Simulation summary

PBEsol + Boltzmann transport with electron-phonon scattering gives AlB2-type scandium diboride (space group P6/mmm) (remark: the same calculation in r2SCAN missed its lab check on Hall coefficients for a constant mean free path) a low-field Hall coefficient R0 for H ∥ a at T = 295 K of 0.722 ×10⁻¹⁰ m³/C, a low-field ordinary Hall coefficient RH at 295 K for B ∥ c of -0.159 ×10⁻¹⁰ m³/C, an orientationally averaged weak-field ordinary Hall coefficient at 295 K of 0.428 ×10⁻¹⁰ m³/C and a phonon-limited Hall mobility at 295 K from direction-averaged transport coefficients of 5.8 cm2/V·s. scalar-relativistic Hartree-Fock gives an isolated neutral N–Rb atom pair (lowest electronic state found, relative to the separate atoms) (remark: not checked against measurements) an E_int at R = 1.6 Å of 6.126 eV, an E_int at R = 1.8 Å of 3.684 eV, an E_int at R = 2 Å of 1.848 eV and an E_int at R = 2.2 Å of 0.966 eV. harmonic transition-state theory on optB88-vdW//rev-vdW-DF2 predicts that dissociation of adsorbed PF3 into adsorbed PF2 and an adsorbed F atom on Si-terminated PtSi(011) (axes b < a < c) (remark: the same calculation in rev-vdW-DF2 missed its lab check on barriers) has a log10 kf(200 °C) in s⁻¹ of 6.8, a log10 kf(300 °C) in s⁻¹ of 8.0, a log10 kf(400 °C) in s⁻¹ of 8.9, a log10 kb (s⁻¹ per site, unit coverages) at 300 °C of -3.5 and a log10 of the reactive sticking probability at 300 °C of -5.3. r2SCAN with HSE06 band edges gives a Be-for-Zr substitution (BeZr) in m-zirconium dioxide (in the growth that favours it most, with chemical potentials relative to the elements of -4.85 eV for Be and -9.04 eV for Zr) (remark: not checked against measurements) an E_form at the VBM (q = +2) of 2.36 eV, an E_form at the VBM (q = +1) of 3.17 eV, an E_form at the VBM (q = -2) of 6.98 eV and a formation energy for EF in the middle of the band gap of 1.77 eV. PBE0-D3(BJ) predicts that gaseous GaMe2Ph has a closest Ga-C separation between the central atom and its ligands of 1.955 Å, a longest center-to-ligand Ga-C distance of 1.960 Å, an intrinsic atomic orbital (IAO) charge of the central Ga atom of 0.90 e and a q(Ga) of the central atom from Bader analysis of 1.32 e. r2SCAN+rVV10 on rev-vdW-DF2 geometries predicts that an ordered monolayer of the carboxylic acid C9H18O2 (R-COOH → RCOO* + ½ H2, R = octyl) on clean Cu(100) (3.94 molecules per nm², 1 per cell) (remark: not checked against measurements) has a grafting energy per molecule from the vapour onto the ungrafted surface (favourable when negative) of -1.84 eV and a work function Φ of the uncoated substrate of 4.66 eV. r2SCAN predicts that Y-doped wurtzite AlN with Y on 33.3% of cation sites ((0001) film at -2% biaxial strain, one quasi-random Al32Y16N48 cell, single domain) (remark: the same calculation in r2SCAN+rVV10 missed its lab check) has a d33,f (clamped film, out-of-plane) of 6.15 pm/V. ωB97M-V//PBE0-D3(BJ) gives gaseous MoBr a ground-state spin multiplicity, M = 2S + 1 of 6. RPBE + dilute-defect thermodynamics gives nickel monosilicide (NiSi) (space group Pnma) (0.2 at.% excess Ni) (remark: the same calculation in r2SCAN missed its lab check on diffusion in compounds) an effective activation energy for diffusion via Si vacancies along the b axis at 300 °C (formation + migration) of 1.37 eV, an Arrhenius activation energy of Db for the Ni antisite-vacancy pair at 300 °C, including defect formation and migration of 1.14 eV, an effective activation energy for divacancy-mediated diffusion along the b axis at 300 °C (formation + migration) of 2.95 eV, an Ea^eff (Ni_i, b axis, 300 °C), formation + migration of 2.26 eV and an Ea^eff (Si_i, b axis, 300 °C), formation + migration of 4.41 eV. HSE06-D3//r2SCAN+rVV10 gives (3-dimethylaminopropyl)dimethylindium adsorbed on bare wurtzite ZnO(10-10) (coverage 0.75 per nm², intact) (remark: not checked against measurements; partly dissociated, with a bond stretched by over 18%) an energy of adsorption, negative when adsorption is favorable of -2.42 eV. r2SCAN ΔSCF on r2SCAN+rVV10 geometries gives a Mo atom (in Cl2HMoO2; bonded to 2 O, H and 2 Cl) of reacted MoO2Cl2 (turned into Cl2HMoO2 (with H from the slab, on Si)) on H-terminated Si(110) (one H per top-layer Si atom) (coverage 0.80 per nm²) (remark: not checked against measurements; other products may be lower; less sure for a transition metal in a compound) an initial-state term of the Mo 3d5/2 BE shift against Mo with bonds to 2 O and 2 Cl in MoO2Cl2 vapour of -0.64 eV. RPBE ΔSCF on r2SCAN+rVV10 geometries gives a C atom (in CH; bonded to H, and to 3 Ir of the surface) of reacted CH2 (split into CH (on Ir) and H (on Ir)) on clean Ir(111) (coverage 0.98 per nm²) (remark: other products may be lower) a C 1s binding energy (referenced to the Fermi level, calibrated to one measured line) of 283.76 eV. optB88-vdW//rev-vdW-DF2 gives CH2NCH adsorbed on the Si-terminated (112) surface of tetragonal MoSi2 (remark: the same calculation in rev-vdW-DF2 missed its lab check) a formation energy (gas-phase references: CH4, NH3, H2) of 2.32 eV. HSE06 gives Zn on W's site in 2H-WS2 (space group P63/mmc) a most positive stable charge state of 0.00 e. PBEsol (partly with r2SCAN force constants) + T-matrix and Boltzmann transport predicts that Re on C's site in C (space group Fd-3m) (charge -1, no free-carrier scattering, 1e20 defects/cm³) (remark: the same calculation in r2SCAN missed its lab check on dopants that give free carriers; from a small supercell, whose images affect the defect strongly) has an avg. phonon-defect scattering rate (ΔIFC only, f = 4 THz) of 0.28 ns⁻¹, an avg. phonon-defect scattering rate (ΔIFC only, f = 6 THz) of 1.5 ns⁻¹, an avg. phonon-defect scattering rate (ΔIFC only, f = 8 THz) of 5.0 ns⁻¹, an avg. phonon-defect scattering rate (ΔIFC only, f = 12 THz) of 69 ns⁻¹, an avg. phonon-defect scattering rate (ΔIFC only, f = 16 THz) of 180 ns⁻¹ and an avg. phonon-defect scattering rate (ΔIFC only, f = 24 THz) of 100 ns⁻¹. PBE0-D3(BJ) on r2SCAN+rVV10 geometries predicts that the reaction Al-N + HBr → Al-Br + H-N of one molecule with one Al-N bond in amorphous phase of AlN (at one 1.87 Å bond picked as typical, with the attacked Al bonded to 4 N, and the leaving N to 3 Al at angles of 110° and 114° to the bond) (remark: a learned potential made the glass) has a calculated Eg (Γ point, unreacted cell without the molecule) of 4.45 eV. r2SCAN+rVV10 predicts that rock salt-type AlN:B (4.17% of cations) (stress-free, one quasi-random Al46B2N48 cell) has a V per cation of 16.46 Å3. r2SCAN on r2SCAN+rVV10 geometries gives a free-standing (110) film of 8 cation layers cut from monoclinic (P21/c) HfO2 (with 3 × (O replaced by 2 F) on each face per 38 Å² cell) (remark: not checked against measurements) a specific surface energy (mean of both faces, relative to the crystal and free HF and H2O at 0 K) of -0.81 J/m2, a total energy referenced to the monoclinic (P21/c) bulk crystal and isolated HF and H2O at T = 0 K of -238.8 meV per cation, a surface reaction energy for HF on the bare film, per O swapped for 2 F with H2O eliminated (negative if downhill) of -1.947 eV and a size of the vacuum-level shift from one face to the other of 0.00 eV. r2SCAN predicts that an O atom (bonded to 3 In and 1 Zn; 2.75 Å from the defect) at an O vacancy holding two H (charge +2; as one H on metal and a hydroxyl; the missing O was bonded to 2 In and 2 Zn; nearest metals Zn at 1.9 Å, Zn at 2.0 Å, In at 2.3 Å, In at 2.7 Å and Ga at 3.5 Å) in low-density non-crystalline InGaZnO4 (mass density 5.24 g/cm³) (remark: such values missed their lab check; a learned potential made the glass) has a ¹⁷O NMR quadrupolar coupling parameter C_Q of 3.30 MHz and an electric-field-gradient (EFG) asymmetry η of 0.33. ωB97M-V//ωB97X-D3(BJ) gives the gas-phase dissociation ZnH(NEt2)⁺ → ZnH + NEt2⁺ (rearranged) (remark: not checked against measurements) a dissociation energy at 0 K of 0.78 eV. RPBE-D3//r2SCAN+rVV10 gives HfCp(NMe2)3 adsorbed on β-Si3N4(0001) with 6.0 OH and 6.0 NH per nm² (coverage 0.67 per nm², intact) (remark: not checked against measurements; the surface is metastable, as it has a lower form; at best metastable, as a reacted form is lower in r2SCAN+rVV10) an energy of adsorption, negative when adsorption is favorable of -0.87 eV. ωB97M-V//ωB97X-D3(BJ) predicts that the ionizing electron–Al(NH3) collision yielding NH3⁺ + Al + 2e in the gas phase (remark: not checked against measurements; a structure keeps a stray imaginary mode) has a thermodynamic threshold (T = 0 K) of 10.57 eV. ωB97M-V//ωB97X-D3(BJ) gives the EI fragmentation FeI2(CO) + e⁻ → [CO]⁺ + FeI2 + 2e⁻ (gas phase) (remark: not checked against measurements) a thermodynamic threshold (T = 0 K) of 14.74 eV. ωB97M-V//ωB97X-D3(BJ) predicts that gaseous n-C5H12 (name: pentane) has a C 2p character of the vertically ionized orbital of 84 %, a H 1s character of the vertically ionized orbital of 14 % and a r_rms of the orbital vacated on vertical ionisation of 2.1 Å.